reaction Cu(Cp)* → Cu* + (Cp)* on Al-terminated θ-CuAl2(001) / r2SCAN+rVV10//rev-vdW-DF2 (remark: the same calculation in rev-vdW-DF2 missed its lab check; the saddle has no imaginary mode on a rigid slab; the surface itself rearranges) / ETS − EIS, with the adsorbed reactant as initial state 0.45 eV
SnNi2Hf2 (space group P42/mnm), geometry optimized at the r²SCAN level / r2SCAN + Boltzmann transport with a constant relaxation time (remark: this method missed its lab check on Hall coefficients for a constant mean free path; the mean Hall coefficient's sign depends on the scattering that is assumed) / ordinary low-field Hall coefficient RH for B ∥ a at 295 K (negative for electrons) 1.38 ×10⁻¹⁰ m³/C / weak-field ordinary Hall constant at 295 K for a c-axis field (positive if hole-like) 13.7 ×10⁻¹⁰ m³/C / direction-averaged ordinary low-field Hall coefficient RH at 295 K (negative for electrons) 5.50 ×10⁻¹⁰ m³/C
clean copper (110) surface, reaction Hf(NMe2)4 → Hf(NMe2)3* + NMe2* (Hf(NMe2)4 = tetrakis(dimethylamido)hafnium) at a full inhibitor layer of butanethiol (bound by BuSH → C4H9S* + ½ H2; 5.6 per nm²), less one molecule per cell,, cell footprint 1.08 nm² / r2SCAN+rVV10 (remark: not checked against measurements; a surface atom is drawn up, over an unknown barrier; from a constrained structure, not a true saddle; the inhibitors move aside, over an unknown barrier) / ΔETS (vs. separated reactants) 2.76 eV / activation barrier from the adsorbed state 3.56 eV
reaction HI* → H* + I* on Mo/N-terminated β-Mo2N(001) / r2SCAN+rVV10//rev-vdW-DF2 (remark: the same calculation in rev-vdW-DF2 missed its lab check) / ETS − EIS, with the adsorbed reactant as initial state 0.12 eV / Ea,app (from the gas-phase reactant) -0.74 eV
the gas-phase dissociative electron attachment e⁻ + CHClI2 → CHClI⁻ + I / r2SCAN-D4//ωB97X-D3(BJ) (remark: not checked against measurements) / thermochemical threshold at 0 K 0.17 eV
the gas-phase reaction Hf(OMe)3(OEt) → HfH(OMe)3 + MeCHO / transition-state theory on ωB97M-V (remark: not checked against measurements; the saddle lies below the separated products) / log10 k∞ (s⁻¹) at 200 °C -9.0 / log10 k∞ (s⁻¹) at 300 °C -5.0 / log10 k∞ (s⁻¹) at 400 °C -2.2
amorphous In-Ga-Zn oxide (In:Ga:Zn = 4:2:3), In atom (bonded to 6 O; 2.69 Å from the defect) at an O vacancy holding two H (charge +2; as one H on metal and a hydroxyl; the missing O was bonded to 3 In; nearest metals In at 2.1 Å, In at 2.5 Å, Zn at 2.8 Å, In at 2.9 Å and Zn at 3.4 Å) / r²SCAN (remark: not checked against measurements; a learned potential made the glass; without the cell's charged background, about 0.2 eV higher per unit of positive charge; with the core hole its sign may differ) / initial-state In 1s binding energy relative to the average for indium in the defect-free film -0.34 eV / change in the atom's initial-state In 1s binding energy on introducing the defect 0.30 eV
Si(100) 2×1 with both atoms of every dimer bearing one H, etch step (*Si)2(*SiH)SiH + Br2(g) → (*Si)2SiHBr + *SiHBr (Br2 breaking the Si-Si dimer bond), simulation cell with a 1.18 nm² cross-section parallel to the surface / ωB97M-V//r2SCAN+rVV10 (remark: not checked against measurements) / E_ads of the reactant prior to reaction (more negative = stronger binding) -0.22 eV / energy of the product relative to the separated reactants -2.75 eV
non-crystalline In–Ga–Zn oxide with [In]:[Ga]:[Zn] = 3:2:1, O atom (bonded to 2 In and 1 Zn; 2.58 Å from the defect) at interstitial H (charge +1; as a hydroxyl; nearest metals In at 2.6 Å, Ga at 2.6 Å, In at 2.8 Å, In at 3.1 Å and In at 3.1 Å) / r²SCAN (remark: such values missed their lab check; a learned potential made the glass; includes a lasting rearrangement of the glass) / oxygen-17 quadrupolar coupling C_Q 5.64 MHz / ηQ 0.75
gaseous InMe(OiPr), name: isopropoxo(methyl)indium / ωB97M-V//ωB97X-D3(BJ) (remark: not checked against measurements) / ionisation energy (vertical) 7.33 eV / adiabatic ionisation potential (AIP) 6.35 eV / electron affinity (vertical) 1.31 eV / EA (adiabatic) 1.78 eV / VDE of the anion 2.12 eV
amorphous-phase In2O3, O atom (of a hydroxyl; neighbours In at 2.14 Å (which has 5 O), In at 2.25 Å (6 O); H at 0.989 Å; 0.99 Å from the defect) at interstitial H (charge +1; as a hydroxyl; nearest metals In at 2.7 Å, In at 2.7 Å, In at 2.8 Å, In at 3.1 Å and In at 3.3 Å) / r2SCAN ΔSCF (remark: a learned potential made the glass; includes a lasting rearrangement of the glass; without the cell's charged background, about 0.2 eV higher per unit of positive charge) / oxygen 1s core-level binding energy minus its mean value in the film without defects 1.22 eV
atomic P on the stepped Mo(321) surface, 1.8 P atoms/nm², most stable site / rev-vdW-DF2 / maximum displacement of the host atoms 0.11 Å / lattice distortion energy of the host 0.16 eV
bare Ru(0001), reaction Hf(OtBu)4 → C16H35HfO4* + H* (by C-H scission; Hf(OtBu)4 = tetrakis(tert-butoxo)hafnium) at a full inhibitor layer of acetylacetone (enol) (bound by Hacac → C5H7O2* + ½ H2; 2.5 per nm²), 1.57 nm² cell / r2SCAN+rVV10 (remark: the inhibitors move aside, over an unknown barrier) / Bader charge on the reacting Ru atom in the transition state 0.12 e / Bader charge on the reacting C atom in the transition state -0.16 e / Bader charge on the reacting H atom in the transition state -0.04 e
ZnPd5P (space group P4/mmm), J ⟂ [010] within the (101) surface plane, single crystal, Fuchs-Sondheimer-type diffuse surfaces with p = 0 / r2SCAN + a Boltzmann size-effect model (remark: not checked against measurements; its bulk resistivity comes from a calculation that missed its lab check) / thin-film resistivity at 295 K and 5 nm thickness 26.8 μΩ-cm / thin-film resistivity at 295 K and 10 nm thickness 19.1 μΩ-cm / thin-film resistivity at 295 K and 20 nm thickness 15.0 μΩ-cm
reaction WOI2(g) → WI2(g) + O(g) / r2SCAN-D4//ωB97X-D3(BJ) (remark: not checked against measurements) / BDE(0 K) 7.79 eV
amorphous Si3N4 with 4.3 NH2 and 4.3 NH per nm², reaction N-H* + HfCl4 → N-HfCl3* + HCl at a full inhibitor layer of benzotriazole (bound by benzotriazole + NH2* → C6H4N3* + NH3; 3.4 per nm²), 1.16 nm² cell, gas at 10 Pa / transition-state theory on ωB97M-V//r2SCAN+rVV10 (remark: not checked against measurements; from a constrained structure, not a true saddle; its edge-sharing tetrahedra may be unusually reactive; one patch of a glass that a learned potential made; the slab has a lower form; with estimated vibrations) / log10 of the rate constant from the adsorbed state in s⁻¹ at 250 °C -5.9
fluorinated m-HfO2(-111) with 18.3 F/nm², ligand transfer F* + SiCl4 → Cl* + SiFCl3, which hands Cl to a top Hf atom (originally bonded to 5 F and 3 O), simulation cell with a 1.31 nm² cross-section parallel to the surface / HSE06-D3(BJ)//r2SCAN+rVV10 (remark: r2SCAN+rVV10 missed its lab check on barriers; the starting site has a lower form; the surface is metastable, as it has a lower form) / activation energy from the adsorbed state 1.17 eV / apparent activation barrier relative to the separated reactants 0.59 eV / reverse activation energy from the adsorbed products 0.85 eV
free-standing (001) slab of polar orthorhombic (Pca21) Hf0.5Zr0.5O2 with 3 cation layers, polar axis c, Hf and Zr in alternate planes, 1×2 cell, with 1 × (O²⁻ added on the positive face and O²⁻ taken off on the negative face) per 53 Å² cell, faces named by its polarization as cut / PBEsol on r2SCAN+rVV10 geometries (remark: not checked against measurements) / ΔE_bulk of the parent phase relative to the m-phase (P21/c) 55.8 meV per cation
ZrO2 in the tetragonal P42/nmc phase with 6.25% yttrium and 6.25% niobium substitution on the cation sublattice, fully relaxed, single Zr28Y2Nb2O64 SQS / r2SCAN+rVV10 (remark: not checked against measurements) / VRH bulk modulus 188 GPa / G_VRH 67 GPa
amorphous InGaZnO4 of low density (5.53 g/cm³), O atom (bonded to 3 In and 1 Zn; 2.66 Å from the defect) at an O vacancy (charge 0; the missing O was bonded to 3 In; nearest metals In at 1.8 Å, In at 2.3 Å, In at 2.3 Å, Ga at 3.6 Å and Zn at 3.6 Å) / r²SCAN (remark: such values missed their lab check; a learned potential made the glass) / oxygen-17 quadrupolar coupling C_Q 1.96 MHz / ηQ 0.52
sinoite (Si2ON2), substitutional As on the N site / G0W0 from r2SCAN + r2SCAN relaxation energies (remark: the host's gap may be too narrow; not converged with the cell's size; not checked against measurements) / (+1/0) defect level above the top of the valence band 1.25 eV
S–Sr pair (neutral atoms, isolated), lowest electronic state identified / scalar-relativistic r2SCAN / energy of the HOMO with the atoms 0.5 Å apart -5.11 eV / energy of the HOMO with the atoms 0.6 Å apart -4.67 eV / energy of the HOMO with the atoms 0.7 Å apart -3.63 eV / energy of the HOMO with the atoms 0.8 Å apart -4.42 eV / energy of the HOMO with the atoms 0.9 Å apart -3.21 eV / energy of the HOMO with the atoms 1 Å apart -2.13 eV
gaseous GaMe2(GeH3), name: (germyl)dimethylgallium / PBE0-D3(BJ)//ωB97X-D3(BJ) (remark: not checked against measurements) / ionisation energy (vertical) 8.89 eV / adiabatic ionisation potential (AIP) 8.02 eV / EA (adiabatic) 0.47 eV / VDE of the anion 1.24 eV
wurtzite GaN doped with 50% Sc on the cation sites, (0001) film, εxx = εyy = -2%, single SQS cell (Ga24Sc24N48) / r2SCAN+rVV10 / effective coordination number around Ga 4.0 / average first-shell bond length of Ga 1.956 Å / effective coordination number around Sc 4.0 / average first-shell bond length of Sc 2.071 Å / effective coordination number around N 3.9 / average first-shell bond length of N 2.005 Å
wurtzite Al0.67Sc0.33N doped with 4.17% Gd on the cation sites, fully relaxed, single Al30Sc16Gd2N48 SQS / r2SCAN+rVV10 / (Z*11 + Z*22)/2 of N, mean, with axis 3 along c -2.80 e / average Born effective charge of N along the c axis -2.95 e
gaseous Ti(NMe2)4(NCMe), NCMe: acetonitrile / PBE0-D3(BJ) / magnitude of the dipole moment 3.29 D / energy of the highest occupied molecular orbital -5.85 eV / computed ε_LUMO − ε_HOMO 5.35 eV / zero-point vibrational energy (ZPVE) 979.3 kJ/mol / S⦵(298 K) 708 J/(mol K) / harmonic frequency of the strongest IR band 990 cm^-1
ferroelectric NbLiO3, substitutional W on the Nb site / HSE06 (remark: this charge state isn't settled) / distance between W and its nearest neighbor O in the -2 charge state 1.93 Å / W dopant offset from the lattice site at q = -2 0.14 Å
non-crystalline In–Ga–Zn oxide with [In]:[Ga]:[Zn] = 3:1:1, Zn atom (neighbours O at 1.97, 2.00 and 2.00 Å; H at 1.76 Å; nearest metal In at 3.08 Å; 1.76 Å from the defect) at an O vacancy holding two H (charge +2; as one H on metal and a hydroxyl; the missing O was bonded to 1 In and 3 Zn; nearest metals In at 2.0 Å, Zn at 2.1 Å, Zn at 2.3 Å, Zn at 2.8 Å and Zn at 3.1 Å) / HSE06 on r2SCAN geometries (remark: such values missed their lab check; a learned potential made the glass) / ⁶⁷Zn quadrupole coupling C_Q (eQV_zz/h) 20.2 MHz / ηQ 0.51
L12 Ir3Sc (space group Pm-3m), orientation-averaged, single crystal, diffuse surface scattering (p = 0) / r2SCAN + a Boltzmann size-effect model (remark: not checked against measurements; its bulk resistivity comes from a calculation that missed its lab check) / thin-film resistivity at 295 K and 5 nm thickness 28.1 μΩ-cm / thin-film resistivity at 295 K and 10 nm thickness 24.6 μΩ-cm / thin-film resistivity at 295 K and 20 nm thickness 22.8 μΩ-cm / thin-film resistivity at 295 K and 50 nm thickness 21.9 μΩ-cm
non-crystalline In–Ga–Zn oxide with [In]:[Ga]:[Zn] = 5:1:6, 36 Zn atoms, defect-free, melt-quenched sample 3 / r²SCAN (remark: not checked against measurements; a learned potential made the glass) / one-sigma scatter of initial-state 1s BE shifts among Zn atoms 0.20 eV / lowest initial-state Zn 1s BE shift relative to the site average -0.37 eV / max. initial-state Zn 1s BE shift (vs. the mean of these Zn atoms) 0.34 eV
aqueous half-reaction [Ni(OH)3(H2O)3] + H⁺ + e⁻ ⇌ [Ni(OH)2(H2O)4] / PBE0-D3(BJ)/SMD//B3LYP-D4 with 12 explicit outer waters (remark: the method's mean absolute error on like measurements is 0.19 V) / standard reduction potential vs. SHE 2.06 V
one excess Zn atom in methyl-terminated silicate glass (SiCOH) having 2 methyl groups per 3 Si atoms, EF = Eg/2 above the VBM / r2SCAN+rVV10 on r2SCAN geometries (remark: not checked against measurements; the glass is a bond-switching model; no lower charge was tried) / energetically favored charge state 0.00 e